Calculated properties

the reaction CH3CH2I* → CH2CH2I* + H* on Mo(110) precovered with 2.3 (EtCp) per nm², 1.75 nm² cell
functional: harmonic transition-state theory on optB88-vdW//rev-vdW-DF2
remark: the same calculation in rev-vdW-DF2 missed its lab check on clean surfaces' barriers; the path may rise further; only an estimate, as no saddle converged; may be too fast, as any rise to the separated fragments isn't counted; a reactant or product has no intact minimum; further bonds break past the saddle
log10 of the forward rate constant in s⁻¹ (200 °C): 8.9
log10 of the forward rate constant in s⁻¹ (300 °C): 9.4
log10 of the forward rate constant in s⁻¹ (400 °C): 9.8

low-density amorphous InGaZnO4 (5.53 g/cm³), metal atom (of those within 4 Å) whose 1s level changes most at interstitial H (charge +1)
functional: LAK on r2SCAN geometries
remark: such values missed their lab check; a learned potential made the glass; some sites include a lasting rearrangement of the glass
size of the quadrupole coupling C_Q of ⁷¹Ga (mean over 12 sites where that is Ga): 18.5 MHz
size of the quadrupole coupling C_Q of ⁷¹Ga (lowest of 12 sites where that is Ga): 8.9 MHz
size of the quadrupole coupling C_Q of ⁷¹Ga (highest of 12 sites where that is Ga): 29.3 MHz
scatter (1σ) of the size of the quadrupole coupling C_Q of ⁷¹Ga (over 12 sites where that is Ga): 5.2 MHz
size of the quadrupole coupling C_Q of ⁷¹Ga (mean over the 9 sites where it's bonded to 4 O): 17.5 MHz
size of the quadrupole coupling C_Q of ⁷¹Ga (mean over the 3 sites where it's bonded to 5 O): 21.7 MHz

bare Rh(111), band of the antisymmetric deformation of CH3 bonded to C (the higher in wavenumber of 2 such; 3 modes per cell) at the reacting site after the step ZnEt2 → ZnEt* + Et*, 1.0 nm² cell
functional: GGA-PBEsol
remark: such values missed their lab check in r2SCAN+rVV10; the product may have lower forms
harmonic wavenumber (intensity-weighted mean): 1421 cm-1

SiO2(101) (α-cristobalite, 4.9 single silanols/nm²), reaction O-H* + GeCl4 + H2O → O-GeCl3* + HCl + H2O (first ligand exchange), 1.63 nm² supercell
functional: r2SCAN+rVV10
highest occupied level of the slab (before the step, relative to vacuum): -8.31 eV
lowest unoccupied level of the slab (before the step, relative to vacuum): -1.60 eV
highest occupied level of the slab (after the step, with any gaseous product gone, relative to vacuum): -8.00 eV
lowest unoccupied level of the slab (after the step, with any gaseous product gone, relative to vacuum): -3.18 eV

Al–N bond scission in AlF2(H2O)-NHAl(OH)2(H2O), a molecular model of AlN, via acidic hydrolysis with H3O⁺ in water, 3 additional explicit water molecules, 1 M etchant, hydrolysis
functional: ωB97M-V/C-PCM//B3LYP-D4
remark: this method missed its lab check; the metal has fewer neighbors than in many solids, so may react far more easily than its film; the metal may hold too few waters; ωB97M-V's barriers on metals are below measured ones; forms with a further bridge, which can be much lower, were left out
Gibbs energy barrier at 25 °C (largest rise from the reactants or any minimum reached first): 52.7 kJ/mol
log10 of the Eyring rate per bond in s⁻¹ (25 °C, 1 mol/L of etchant): 3.6

the reaction Hf(N(CH3)2)3(Cp)* + H* → Hf(N(CH3)2)2(Cp)* + HN(CH3)2* on Si-terminated HfSi(210) (axes b < c < a)
functional: optB88-vdW//rev-vdW-DF2
remark: this method puts whole depositions too far uphill
reaction energy (each species adsorbed separately): -1.83 eV

reaction Ir(EtCp)(chd)* → Ir(cyclo[CH2CHCHCHCHCH])(EtCp)* + H* on Ir(111) precovered with 5.0 O per nm², 1.61 nm² cell, chd: 1,3-cyclohexadiene
functional: rev-vdW-DF2
remark: this method missed its lab check on clean surfaces' barriers; an adsorbed state may be short-lived
activation barrier from the adsorbed reactant: 0.50 eV

hexagonal pentatitanium trisilicide [P6_3/mcm, no. 193], structure type Mn5Si3, tensile axis ∥ [2-1-10], other σ_ij = 0
functional: r²SCAN
remark: run without spin, though a magnetic state lies lower at the highest stress
transverse strain (perpendicular to the load and to [0001], at 1% tensile strain): -0.4 %
transverse strain (perpendicular to the load and to [0001], at 2.5% tensile strain): -0.9 %
transverse strain (perpendicular to the load and to [0001], at 5% tensile strain): -1.7 %
transverse strain (perpendicular to the load and to [0001], at 7.5% tensile strain): -2.4 %
transverse strain (perpendicular to the load and to [0001], at 10% tensile strain): -3.0 %
transverse strain (perpendicular to the load and to [0001], at 12.5% tensile strain): -3.6 %

a-GaZnO (Ga:Zn = 1:2), Ga atom (bonded to 4 O at 1.82 to 1.86 Å) (the higher in coupling of 2 such), no defects, quench #7
functional: HSE06 on r2SCAN geometries
remark: such values missed their lab check; a learned potential made the glass
quadrupole coupling C_Q of ⁷¹Ga: 11.4 MHz

reaction Ru(dmbd)(CO)3* → Ru(CO)3* + dmbd* on Al-terminated RuAl(100) precovered with 16.1 H per nm², 1.61 nm² cell, dmbd: 2,3-dimethylbutadiene
functional: optB88-vdW//rev-vdW-DF2
remark: the same calculation in rev-vdW-DF2 missed its lab check on clean surfaces' barriers; DFT didn't follow the whole path; the clean surface's value is doubtful; it binds differently on the clean surface
energy of the transition state less that on the clean surface, both relative to the gas: -1.15 eV

diamond cubic silicon [Fd-3m, no. 227], pair made of gold at a substitutional site and manganese in an interstitial position (Au_Si–Mn_i), charge +1, spin 3/2, about C3v symmetry, nucleus: Si with 4 Si at 2.33 to 2.36 Å, 6.01 Å from the atom with the most spin, mean of 3 alike
functional: HSE
remark: may be spin-contaminated; sensitive to the k-mesh; the isotropic part lacks core polarization
principal ²⁹Si hyperfine value (smallest in size): 2.27 MHz
principal ²⁹Si hyperfine value (middle in size): 2.55 MHz
principal ²⁹Si hyperfine value (largest in size): 5.66 MHz

the aqueous conversion of [Ge(C3H2O4)(H2O)] (trigonal pyramidal, singlet, ligand bound by 2 carboxyl O) to [Ge(C3H2O4)(H2O)2] (seesaw, singlet, ligand bound by 2 carboxyl O), balanced by liquid water; ligand, in any protonation state: malonate
functional: ωB97M-V/SMD//B3LYP-D4 with 12 explicit outer waters and a learned potential's vibrations
remark: not checked against measurements; unsure by about 10 kJ/mol
standard Gibbs energy change at 25 °C: 18.0 kJ/mol

(-111)-oriented hydroxylated monoclinic HfO2 with 2.3 terminal OH per nm² and 2.3 bridging OH per nm², one impact of a neutral 25 eV Ar atom, incident along the normal, aimed at a point 0.1 Å from the highest Hf atom, on a line that passes 1.78 Å from O 0.7 Å below the top and 0.10 Å from Hf 1.7 Å below the top, slab at 0 K, depths below the host's highest atom, negative above it
functional: r2SCAN molecular dynamics
remark: the total energy wasn't well conserved; one trajectory, not a mean
kinetic energy of the projectile (at 39.7 fs): 9.55 eV
kinetic energy of the projectile (at 48.7 fs): 10.76 eV
kinetic energy of the projectile (at 57.7 fs): 10.88 eV

conversion of Ta(NH)I3* + H* to Ta(NH)I2* + HI* on the N termination of ε-TaN(10-11)
functional: rev-vdW-DF2
remark: this method missed its lab check; a pose with a barely broken bond is lower; the barrier may be far too high, as the path may not begin at the reactant's lowest pose
activation barrier from the separately adsorbed reactants: 2.50 eV

reaction Ni(CH2CHCH2)(Cp)* → Ni(CH2CHCH2)* + (Cp)* on Ni-terminated δ-Ni2Si(100) (axes b < a < c) precovered with 22.9 Ni per nm², surface cell area 1.05 nm²
functional: rev-vdW-DF2
remark: this method missed its lab check on clean surfaces' barriers; the program warned about an electronic state; it binds differently on the clean surface
energy of the transition state less that on the clean surface, both relative to the gas: -0.73 eV

the transition state of the gas-phase ligand exchange RuCl4 + GeH4 → RuHCl3 + GeH3Cl, singlet path
functional: ωB97X-D3(BJ)
remark: spin-contaminated
magnitude of the imaginary frequency: 113 cm-1
Ru-Ge distance (additional bond between the two reactants): 2.77 Å
Ru-Ge Mayer bond order (additional bond between the two reactants): 0.35
total Hirshfeld charge on the first reactant's atoms: -0.20 e
magnitude of the net spin population on the first reactant's atoms: 0.04